Calculated properties

Task: estimate the GGA-PBEsol result for Pb2ZrO2Se2 (space group I4/mmm).
Answer: enthalpy of formation -1.6 eV per atom

Q: What does DFT-LDA give for HgPbSe (space group P3m1)?
A: The mean atomic volume is 26 Å³/atom.

Q: What does HSE06 hybrid DFT give for beta1-Cu3Al (space group Fm-3m) (-0.5% uniaxial strain along [111])?
A: The calculated energy band gap is 0.0 eV.

Task: estimate the r2SCAN meta-GGA result for ordered Sn0.4Ge0.3Si0.3 (space group Imm2) (-3% biaxial strain in the (001) plane).
Answer: density of electronic states g(E) within roughly 0.2 eV on either side of the Fermi level 0.053 states/eV per atom, E(ε) − E(0) 18.19 meV atom⁻¹ and half-trace of the in-plane stress tensor (compression negative) -3.694 GPa

Task: estimate the rVV10 result for GaSF (space group P3m1) (at 0.5 GPa).
Answer: directionally averaged hole effective mass (harmonic mean) 1.719 m₀

Q: What does r2SCAN+rVV10 give for Zr3Sn2S3Se7 (space group P3m1)?
A: The mean atomic volume is 25 Å³/atom.

Q: What does r2SCAN meta-GGA give for Si7C (space group Pm)?
A: The calculated energy band gap is 0.0 eV.

Q: What does DFT-LDA give for Ti6MnCo (space group Cmmm) (remark: doubtful: it includes the strain energy of another functional's geometry)?
A: The energy per atom referenced to the I4/mmm atomic arrangement is -6.985 meV atom⁻¹.